Calculated properties

Calculations on the vapor-phase conversion of TaH2(CH3O)3 and AlH3 into TaH3(CH3O)2 and AlH2(CH3O) by exchange of ligands with ωB97X-D3(BJ) yield a distance between the Ta and O atoms of the reacting bond in the first reactant of 1.88 Å, a Mayer bond order of the reacting Ta-O bond in the first reactant of 1.15, a Ta Hirshfeld charge (first reactant) of 0.70 e, a r(Al-H) for the reacting bond of reactant 2 of 1.59 Å, a Mayer's bond order for the reacting aluminum-hydrogen bond in the second-listed reactant of 0.95 and a charge on the aluminum centre in the second reactant by Hirshfeld partitioning of 0.49 e.
Calculations on an N dangling bond (backed by two Ga and one Al) near the interface of Si3N4 on the polar faces of Al0.25Ga0.75N (0.9 Å into the Al0.25Ga0.75N from interface 2, the N face, (000-1), of Al0.25Ga0.75N against Si3N4, total charge 0, reaction: N• + H2 → N-H + H) with LC-ωPBE (remark: one path at one site in one model; an end point may not be fully relaxed; not checked against measurements) yield an asymptotic reaction energy (separated reactants to separated products) of -0.45 eV.
With LAK with a full core hole on r2SCAN geometries, we obtain for an O atom (neighbours In at 2.09 Å (which has 6 O), In at 2.11 Å (6 O), In at 2.19 Å (5 O); 3.45 Å from the defect) at an O vacancy (charge 0; the missing O was bonded to 4 In; nearest metals In at 2.1 Å, In at 2.2 Å, In at 2.6 Å, In at 2.7 Å and Zn at 3.3 Å) in amorphous In-Zn oxide (In:Zn = 5:1) (remark: such values missed their lab check; a learned potential made the glass; the structure isn't a minimum in HSE06) a change in oxygen K-edge X-ray absorption onset energy from that of the same atom without the defect of -0.29 eV and a centre-of-gravity shift of the O K-edge absorption spectrum with respect to the same atom in the defect-free cell of 0.35 eV.
With HSE06 ΔSCF on r2SCAN geometries, we obtain for an In atom (neighbours O at 2.10, 2.12, 2.17 and 2.32 Å; H at 1.77 Å; nearest metal In at 2.98 Å; 1.77 Å from the defect) at an O vacancy with one H 2.8 Å away (charge -1; as H on metal; the missing O was bonded to 3 In; the metals nearest to the vacant site are In at 1.4 Å, Zn at 2.0 Å, Zn at 2.4 Å, In at 2.5 Å and Zn at 3.2 Å) in amorphous indium-zinc oxide (2:1 In:Zn) (remark: not checked against measurements; a learned potential made the glass; the structure isn't a minimum in HSE06; it may ionize in a larger cell; metals trap two of the electrons, and in HSE06 such forms are almost never as stable as charge +1; without the cell's charged background, about 0.2 eV higher per unit of positive charge) an In 3d core-level binding energy shift relative to the In average in the defect-free film of 0.05 eV.
Calculations on a vanadium-on-cerium substitution in ceria (CeO2) with DD-RSH-CAM (remark: this method missed its lab check) yield a maximum stable charge state of 2 e and a minimum stable charge state of -1 e.
Calculations on vacancy-mediated migration of rhodium in hexagonal tantalum diboride (space group P6/mmm) (on the Ta sublattice, in a pair with one Ta vacancy) with PBEsol on r2SCAN geometries (remark: the same calculation in r2SCAN missed its lab check) yield an activation energy for diffusion with a frozen-in vacancy concentration of 4.92 eV.
Calculations on a chromium-on-silicon substitution in 3C-silicon carbide (space group F-43m) (3C polytype, charge 0, spin 1, about Td symmetry, nucleus: Si with 4 C at 1.89 Å, 4.36 Å from the atom with the most spin, mean of 6 alike) with HSE (remark: the isotropic part lacks core polarization) yield a smallest-magnitude principal value of the ²⁹Si hyperfine tensor of -0.24 MHz, an intermediate-magnitude principal value of the ²⁹Si hyperfine tensor of -0.27 MHz and a silicon-29 hyperfine interaction along the principal axis of strongest coupling of -0.89 MHz.
With r2SCAN+rVV10//rev-vdW-DF2, we obtain for the reaction Ti(CH3)2Cp2* + H* → Ti(CH3)2(Cp)* + CpH* on N/Ti-terminated TiN(100) (remark: this method puts whole depositions too far uphill) a reaction energy with each species adsorbed separately of -0.81 eV.
Calculations on the aqueous cleavage of the Ge-O bond of Ge(OH)-OGeOH (a cluster model of GeO) by F⁻ (3 further explicit waters, etchant at 1 mol/L, associative path) with PBE0-D3(BJ)/SMD//B3LYP-D4 (remark: this method missed its lab check) yield a Gibbs energy of the fourth transition state relative to the separated reactants (Ge-F forms and Ge-O breaks, 25 °C) of 41.6 kJ/mol and a free energy of the product complex with respect to the isolated reactants at 25 °C of -20.0 kJ mol⁻¹.
Calculations on the aqueous-phase oxidation of Ge(OH)3-SiH3 (a cluster representing SiGe) at the Ge-Si bond by the ClO⁻ ion (3 extra explicit H2O, [etchant] = 1 M, multistep oxidation pathway) with ωB97M-V/SMD//B3LYP-D4 (remark: this method missed its lab check) yield a free energy of the pre-reaction complex with respect to the isolated reactants at 25 °C of 25.7 kJ mol⁻¹, a free energy of the Si–O bond-forming transition state TS1 relative to the isolated reactants at 25 °C of 28.7 kJ mol⁻¹, a free energy ΔG_int at 25 °C of the reaction intermediate prior to bond scission relative to the free reactants of 22.7 kJ mol⁻¹, a Gibbs energy of the second transition state relative to the separated reactants (Ge-O forms, Ge-Si breaks and O-Cl breaks, 25 °C) of 32.3 kJ/mol and a free energy of the product complex with respect to the isolated reactants at 25 °C of -416.0 kJ mol⁻¹.
Calculations on vacancy-mediated migration of manganese in cubic AlSc (space group Pm-3m) (on the Al sublattice, in a pair with one Al vacancy) with optB86b-vdW on r2SCAN geometries yield a local magnetic moment on Mn in the transition state of 1.57 μB.
With rev-vdW-DF2, we obtain for Si3H8* + F* → SiH3SiH2SiH2* + HF* over the Mo/Si-terminated (110) face of tetragonal MoSi2 (remark: this method missed its lab check; an adsorbate has partly split) an activation barrier with respect to the separately adsorbed reactants of 1.24 eV.
With HSE06 ΔSCF, we obtain for an O atom (bonded to 3 Si at 1.74 to 1.77 Å; 4.5 Å from the defect's centre; 5.7 Å into the amorphous SiO2 from the interface) at an O vacancy (charge +2; 3.2 Å into the amorphous SiO2 from the interface) in a stack of amorphous SiO2 on amorphous InGaZnO4 (remark: atoms' shifts narrowly missed their lab check; one small model of the interface; includes a wider rearrangement of the stack; atoms move off their sites; includes this model's interface dipole; not converged with the cell's size) a ΔEB(O 1s) referenced to the average line position inside the a-InGaZnO4 layer without the defect of 4.78 eV.
Calculations on the reaction Ru(Me-amd)2(CO)2* → Ru(CH3NC(CH3)NCH2)(Me-amd)(CO)2* + H* on Ru(10-15) precovered with 10.6 B per nm² (1.69 nm² cell, Me-amd: N,N'-dimethylacetamidinate) with optB88-vdW//rev-vdW-DF2 (remark: the same calculation in rev-vdW-DF2 missed its lab check on clean surfaces' barriers; the surface itself rearranges; a bond is so stretched that an adsorbate may be little more than its pieces; the barrier may be far too high, as the path may not begin at the reactant's lowest pose; the search may have missed a lower arrangement of the layer) yield a barrier height from the adsorbed reactant to the transition state of 0.81 eV.
Calculations on a freestanding (10-10) thin film (t = 0.8 nm) of trigonal Al3Pt2 (space group P-3m1) (7-atomic-layer slab with two Al-terminated surfaces) with r²SCAN yield a relaxed d_1,2 (top layer = 1) of 1.204 Å, a relaxed d_2,3 (top layer = 1) of 1.201 Å and a relaxed d_3,4 (top layer = 1) of 1.195 Å.
Calculations on an O atom (bonded to 1 Zn at 1.96 Å and 2 Hf at 1.98 to 2.36 Å; 2.1 Å into the amorphous HfO2 from the interface) in a stack of amorphous HfO2 film on amorphous InGaZnO4 with r2SCAN ΔSCF on HSE06 geometries (remark: atoms' shifts narrowly missed their lab check; one small model of the interface) yield an O 1s XPS peak shift towards higher binding energy from the average position inside the amorphous HfO2 of -0.31 eV.